non-crystalline In–Ga–Zn oxide with [In]:[Ga]:[Zn] = 2:1:1, In atom (neighbours O at 2.11, 2.18, 2.20, 2.21, 2.25 and 2.64 Å; nearest metal Zn at 3.24 Å; 3.97 Å from the defect) at an O vacancy with one H 2.3 Å away (charge 0; as H on metal; the missing O was bonded to 4 In; the metals nearest to the vacant site are In at 1.9 Å, In at 2.3 Å, In at 2.6 Å, In at 2.8 Å and In at 3.5 Å)
functional: r²SCAN
remark: not checked against measurements; a learned potential made the glass; this method's Ga and In couplings were 30 to 70% too small in two measured radicals; the isotropic part lacks core polarization; this form is never the stable one in HSE06
isotropic ¹¹⁵In HFCC: 68.3 MHz
smallest-magnitude principal value of the ¹¹⁵In hyperfine tensor: 67.2 MHz
¹¹⁵In A-tensor principal value (middle by absolute value): 67.4 MHz
¹¹⁵In HFCC (largest-magnitude principal component): 70.2 MHz